Calculated properties

[r2SCAN+rVV10] α-cristobalite SiO2(101) with 4.9 single silanols per nm², reaction O-H* + SiMe4 → O-SiMe3* + CH4 (first ligand exchange), 1.63 nm² cell: top of the slab's occupied states referenced to vacuum before the step = -8.31 eV, lowest unoccupied eigenvalue of the slab prior to the step (E_vac = 0) = -1.60 eV, outward dipole change Δμ per cell (TS − initial surface) = 0.71 e Å